Computed values

Ba2Sr2HfSnS8 [Pm]; HSE06; formation energy from the elements: -1.8 eV per atom
SrLa4Pt4 [I4/m], (100) surface plane, d_slab = 19.1 Å; BEEF-vdW (remark: doubtful: it includes the strain energy of another functional's geometry); specific surface energy: 0.7 J m-2
hexagonal barium titanium oxide [P6_3/mmc], substitutional vanadium impurity at the Ti site (site 1 of 2), sublattice concentration 1/6; r2SCAN+D3(BJ); net spin magnetic moment per cell: 1 Bohr magnetons; largest atomic spin magnetic moment: 0.826 Bohr magnetons
CrRuIrGa [F-43m], (110) surface plane, d_slab = 8.4 Å; LDA (remark: not the ground state); net magnetic moment μ: 0.5 μB per atom
Li4BaAs2 [R-3m]; WC; conduction-band effective mass: 0.39 m0
A-type Y2O3 [P-3m1], Nb substituting for Y, 1 in 18; DD-RSH-CAM; calculated HOMO-LUMO gap: 3.797 eV; net spin magnetic moment per cell: 2 Bohr magnetons; largest atomic spin magnetic moment: 1.211 Bohr magnetons
Sc5SnBi4 [I4/m], (001) surface, 8.9 Å film; HSE06; calculated Eg: 0.0 eV
Ba2SrAg [Pnma], (010) surface plane, d_slab = 11.1 Å; PBEsol; workfunction: 2.3 eV
CuNbO3 [P-1], (010) surface plane, d_slab = 9.0 Å; r2SCAN; specific surface energy: 0.7 J m-2
LaScPtNiZn4 [Amm2]; PBEsol; formation energy from the elements: -0.5 eV per atom
Ti2Ni2Zn3 [R-3m], substitutional Co impurity at the Ni site, sublattice concentration 1/8; optPBE-vdW; density of states N(E) averaged over approximately EF ± 0.4 eV: 0.518 states/eV per atom
tristrontium tungstate [R-3], substitutional Ta impurity at the W site (site 1 of 2), sublattice concentration 1/4; HSE06 (remark: doubtful: it includes the strain energy of another functional's geometry); substitutional energy: 0.2 eV
Sn2Ge5C [Pm], neutral vacant Ge site (site 4 of 5), 32-atom host supercell; r2SCAN; max. displacement of host atoms: 2.216 Å
HgZn2S2Se [R3m]; MACE-MPA-0 (machine-learned potential); formation energy from the elements: -0.5 eV per atom
osmium disilicide [Cmce], substitutional Ru impurity at the Os site (site 2 of 2), sublattice concentration 1/8; r2SCAN; a: 10.17 Å; cell parameter along the b axis: 8.103 Å; c-axis lattice parameter: 8.216 Å; average of the 8 shortest interatomic distances from the doping site: 2.476 Å; ΔV_atom/V_atom: -0.139 %
V2NiAu [P4/mmm], neutral antisite vanadium on the Au sublattice, vs. pure elements, 32 atoms/cell; PBEsol; formation energy: 0.5 eV
IrSn [P-3m1], substitutional Ni impurity at the Sn site, sublattice concentration 1/18; r2SCAN (remark: doubtful); substitutional energy: 2.7 eV
FeCo5Pd [R3m], (11-20) surface, 3.8 Å film; MACE-MPA-0 (machine-learned potential); specific surface energy: 2.2 J m-2
double perovskite Ba2YOsO6, (110) surface plane, d_slab = 5.9 Å; r2SCAN (remark: not the ground state); largest atomic spin magnetic moment: 1.371 Bohr magnetons
MgLaAg2 [P6_3/mmc], (10-10) surface plane, d_slab = 12.5 Å; PBEsol; workfunction: 3.1 eV
ZrW2MoSe8 [Pmm2]; r2SCAN+D3(BJ); formation energy from the elements: -0.8 eV per atom
rutile-type calcium chloride, (101) surface plane, d_slab = 6.9 Å; HSEsol; CBM depth below vacuum: 2.0 eV
Sr2GaSbP [P2_1/m]; MACE-MPA-0 (machine-learned potential); formation energy from the elements: -0.8 eV per atom
Li3Al2GaO6 [C2/m]; SevenNet-0 (machine-learned potential); vt (polycrystal): 4.357 km s⁻¹; Debye temperature from elastic wave velocities: 703.6 K